DFT results

- alpha-quartz SiO2 (space group P3_221), substitutional magnesium on the silicon site complexed with substitutional magnesium on the silicon site, charge -1, spin 1/2, about C1 symmetry, nucleus: Si with 4 O at 1.60 to 1.61 Å, 6.6 Å from the atom with the most spin: r2SCAN on HSE06 geometries spin density integrated over the atom's Voronoi cell 0.000 electrons
- Si at the Σ5 (001) twist grain boundary in bcc W, substituting for W, 1.99 solute atoms per nm²: LAK + Landauer transport (remark: the same calculation in r2SCAN missed its lab check on pure metals' clean boundaries; may not be converged) segregation-induced change in GB specific resistance -0.42 fΩ m², RA 1.87 fΩ m², mean electron reflection probability 59.4 %, Landauer conductance per unit area 0.3173 ×10¹⁵ S/m²
- zinc-blende BAs, substitutional carbon on the arsenic site complexed with an arsenic-on-boron antisite, charge -1, atom: B with 1 C at 1.63 Å and 3 As at 2.07 to 2.19 Å, 1.6 Å from the defect: HSE06 ΔSCF on r2SCAN geometries (remark: such values missed their lab check, which had only other elements; one k-point can split like atoms by about 0.3 eV) binding-energy shift of the B 1s photoemission peak from its position in the defect-free material -0.26 eV
- V_O–H complex near the a-Al2O3/1L-WSe2 interface, at a depth of 1.7 Å in amorphous Al2O3 from interface 1: HSE06+D3(BJ) (remark: one site in one model; shallow levels aren't counted) stable charge state q for all Fermi levels in the gap of the WSe2 monolayer 1 e
- H_i defect in amorphous In-Ti oxide, cation ratio In:Ti = 5:1, simulation cell of 155 atoms, sample ID 4: HSE06 (relaxed in HSE06) (remark: a learned potential made the glass; not checked against measurements; the RPA puts such levels lower in energy) position of the (+1/-1) defect level below the bottom of the conduction band (energetically most favourable site for each charge, hydride centres only at -1) -0.62 eV, Ec − E(+1/-1), lowest-energy site for each charge state -0.46 eV
- HfN (space group Fm-3m), diffusion of interstitial chlorine, resting state: Cl_N + kicked-out N, values at the highest TS for 3D diffusion, Cl coordination: 4 N + 4 Hf, off-lattice host N: r²SCAN (remark: rough, from a coarse k-mesh) Ω_rel 26.9 Å³
- BAs (F-43m) with a substitutional carbon concentration of 2.3×10²¹ cm⁻³ (6.25% of the boron sublattice), periodically repeated neutral dopants, lattice constants fixed at the undoped r2SCAN values, no SOC: r²SCAN (remark: not checked against measurements) ratio of free-electron concentration to dopant concentration 1
- Ge vacancy near the GeO2/Ge(001) interface, in Ge, 7.9 Å from interface 1, site coordinated by 4 Ge, EF at the Ge VBM, chemical potential referenced to Ge: r²SCAN (remark: one site in one model; a nearby site is lower; a lower state of another sort isn't counted; not checked against measurements) ΔEf, charge state -4 4.02 eV
- single Sb_Ni substitutional defect in the first atomic layer of ferromagnetic Ni(111): r2SCAN+rVV10 on rescaled rev-vdW-DF2 geometries (remark: the same calculation in rev-vdW-DF2 missed its lab check on pure metals) Sb_Ni defect formation energy with chemical potentials from gas-phase SbH3 minus 3/2 H2 for Sb and the ferromagnetic elemental solid for Ni -3.11 eV, segregation energy relative to the equivalent site 4.0 Å below the surface (negative if this site is favored) -1.90 eV
- In-Ga-O in the amorphous phase (In:Ga at. ratio 1:1), In atom (with a share of the trapped electrons; neighbours O at 2.14, 2.18, 2.20 and 2.51 Å; nearest metal Ga at 2.67 Å; 1.65 Å from the defect) at an O vacancy (charge 0; the missing O was bonded to 1 In and 2 Ga; nearest metals Ga at 1.5 Å, In at 1.6 Å, Ga at 2.6 Å, Ga at 3.3 Å and In at 3.4 Å): LAK ΔSCF on r2SCAN geometries (remark: not checked against measurements; a learned potential made the glass) In 3d XPS binding energy shift vs. the mean over In atoms in the defect-free film -0.01 eV
- a-InGaZnO (In:Ga:Zn = 2:3:1), Ga atom (neighbours O at 1.83, 1.84 and 1.90 Å; nearest metal Zn at 2.91 Å; 1.83 Å from the defect) with the most spin in its sphere at an O vacancy (charge +1; the missing O was bonded to 1 In and 2 Ga; nearest metals Ga at 1.8 Å, In at 2.0 Å, Ga at 2.2 Å, Zn at 3.0 Å and In at 3.2 Å): r²SCAN (remark: not checked against measurements; a learned potential made the glass; this method's Ga and In couplings were 30 to 70% too small in two measured radicals; the isotropic part lacks core polarization; this form is never the stable one in HSE06) Fermi contact term of the ⁶⁹Ga nucleus 1272 MHz, principal value of A(⁶⁹Ga) with the smallest magnitude 1204 MHz, ⁶⁹Ga hyperfine tensor eigenvalue of second-largest magnitude 1210 MHz, principal ⁶⁹Ga hyperfine coupling constant of largest magnitude 1401 MHz
- InGaZnO4 (space group P2/m), W on In's site next to a vacancy of Ga, Ga and Zn ordered in rows, charge -1, spin 1/2, on the In site with 6 O at a mean 2.19 Å, about C1 symmetry, nucleus: W with 6 O at 1.80 to 2.10 Å, part of the defect and with the most spin: PBEsol on HSE06 geometries (remark: transition-metal guests' couplings missed their lab check; sensitive to the k-mesh; the orbital term is left out, and may be large; the isotropic part lacks core polarization) ¹⁸³W anisotropic HFCC (A∥ − A_iso)/2 -30.5 MHz
- the reaction NH* + O* → OH* + N* on Al-terminated NiAl(100): r2SCAN+rVV10//rev-vdW-DF2 (remark: not checked against measurements) reaction energy with each species adsorbed separately 0.00 eV
- the reaction Ir(hfac)(CO)2* → Ir(hfac)(CO)* + CO* on Ir(211) precovered with 7.7 NH per nm², 1.82 nm² cell, hfac: hexafluoroacetylacetonate: harmonic transition-state theory on r2SCAN+rVV10//rev-vdW-DF2 (remark: the same calculation in rev-vdW-DF2 missed its lab check on clean surfaces' barriers; an adsorbed state may be short-lived; it may split as it lands; may be too fast, as any rise to the separated fragments isn't counted) lg(k_fwd/s⁻¹) at 200 °C 13.0, lg(k_fwd/s⁻¹) at 300 °C 13.1, lg(k_fwd/s⁻¹) at 400 °C 13.1
- F-substituted O dangling bond (one Si back bond) near the amorphous SiO2/monolayer MoS2 interface, at a depth of 1.5 Å in amorphous SiO2 from interface 1: HSE06+D3(BJ) (remark: one site in one model; shallow levels aren't counted) stable charge state q for all Fermi levels in the gap of the MoS2 monolayer 0.00 e
- otherwise H-covered Ge(110), reaction GeCl2(g) → GeCl2* (addition to dangling bonds; the Ge atom bridges the two sites) at two bonded surface atoms (bare Ge and bare Ge), 1.36 nm² cell: HSE06-D3(BJ)//r2SCAN+rVV10 (remark: not checked against measurements) reaction energy ΔE, separated reactants → product -1.10 eV
- the gas-phase ligand exchange MoO2(acac)2 + BH3 → MoH(O)2(acac) + BH2OC(CH3)(CHC(CH3)(O)), acac: acetylacetonate: ωB97X-D3(BJ) d(Mo–H) of the new bond in the first product 1.70 angstrom, Mayer bond order between the newly bonded Mo and H atoms in the first product 0.92, first product's Hirshfeld charge on molybdenum 0.86 e, newly formed B–O bond distance in product 2 1.53 angstrom, Mayer bond order between the newly bonded B and O atoms in the second product 1.58, Hirshfeld charge at the B center of the second product 0.06 e
- 4H-SiC (space group P6_3mc), substitutional beryllium on the silicon site complexed with substitutional aluminum on the silicon site, 4H polytype, charge -1, spin 1, on the hexagonal site of Si and the hexagonal site of Si, about C1 symmetry, nucleus: Al with 4 C at 1.96 to 2.01 Å, part of the defect, 3.63 Å from the atom with the most spin: r2SCAN on HSE06 geometries (remark: the ground state is unsure) ²⁷Al quadrupolar coupling constant 6.02 MHz, spin density integrated over the atom's Voronoi cell 0.030 electrons
- Te-site-doped CdTe (F-43m) with 4.5×10²⁰ Br atoms per cm³ (3.12% of that sublattice), neutral dopant repeated periodically, cell clamped at the dopant-free r2SCAN+rVV10 lattice, SO coupling ignored: r²SCAN (remark: the same calculation in HSE06 missed its lab check; the Fermi level is uncertain; the sampled k-points may miss some valleys) Fermi energy referenced to the VBM 2.125 eV, increase in the optical gap ΔEg,opt 1.023 eV
- tin replacing one silicon atom 2.3 Å beneath the tetragonal MoSi2(110) surface terminated by molybdenum and silicon: RPBE on rescaled rev-vdW-DF2 geometries (remark: the same calculation in rev-vdW-DF2 missed its lab check on pure metals) energy to substitute tin for silicon, with solid α-tin and solid silicon as reservoirs 2.26 eV, segregation energy relative to the equivalent site 4.5 Å below the surface (negative if this site is favored) 0.09 eV
- bare rutile TiO2(110), ordered monolayer of the carboxylic acid C9H18O2 (R-COOH → RCOO* + H*, R = octyl, H* on a surface anion), 2.61 molecules per nm², 1 per cell: rev-vdW-DF2 (remark: this kind of calculation missed its lab check; sensitive to the slab's thickness; such changes were mostly too negative) WF shift vs. uncoated substrate (flat-band vacuum-level step) -1.42 eV
- isolated slab with 6 metal-atom layers built from bulk P42/nmc Hf0.5Zr0.5O2 in the (101) orientation, indexed on a 3.6 × 3.6 × 5.2 Å cell, Hf and Zr in alternate planes, with 2 H2O taken up on each face, doped with 2 N for O and 1 O vacancy per 45 Å² cell, dopants in the middle layers: r2SCAN+rVV10 (remark: not checked against measurements; sensitive to the arrangement of H) mean doping-induced bond-vector change in cation layer 1 from the face with the higher pre-doping vacuum level 0.20 angstrom, mean doping-induced bond-vector change in cation layer 2 from the face with the higher pre-doping vacuum level 0.43 angstrom, mean doping-induced bond-vector change in cation layer 3 from the face with the higher pre-doping vacuum level 0.44 angstrom, mean doping-induced bond-vector change in cation layer 4 from the face with the higher pre-doping vacuum level 0.10 angstrom, mean doping-induced bond-vector change in cation layer 5 from the face with the higher pre-doping vacuum level 0.03 angstrom, mean doping-induced bond-vector change in cation layer 6 from the face with the higher pre-doping vacuum level 0.01 angstrom
- homogeneous gas reaction SiH2I2 + GeH2 → GeH3SiHI2 (bond insertion): ωB97M-V//ωB97X-D3(BJ) molar reaction enthalpy ΔrH at T = 298 K -173.6 kJ mol⁻¹, reaction free energy ΔG at 100 °C and 1 bar -117.7 kJ mol⁻¹, reaction free energy ΔG at 200 °C and 1 bar -102.1 kJ mol⁻¹, reaction free energy ΔG at 300 °C and 1 bar -86.6 kJ mol⁻¹, reaction free energy ΔG at 400 °C and 1 bar -71.2 kJ mol⁻¹
- Ga-Zn-O in the amorphous phase (Ga:Zn at. ratio 1:5), metal with a share of the trapped electrons at interstitial H (charge -1; with two electrons trapped on metals): r²SCAN (remark: such values missed their lab check; a learned potential made the glass; some sites may ionize in a larger cell; most sites include a lasting rearrangement of the glass; most sites are probably less stable than at charge +1) average magnitude of C_Q(⁷¹Ga) over 11 such Ga sites 22.3 MHz, ⁷¹Ga nuclear quadrupole coupling constant C_Q (smallest absolute value, 11 sites with Ga in that position) 8.8 MHz, upper end of the range of unsigned ⁷¹Ga quadrupole couplings C_Q at 11 such gallium sites 28.6 MHz, 1σ width of the distribution of ⁷¹Ga quadrupolar coupling magnitudes C_Q over 11 sites where that atom is gallium 5.5 MHz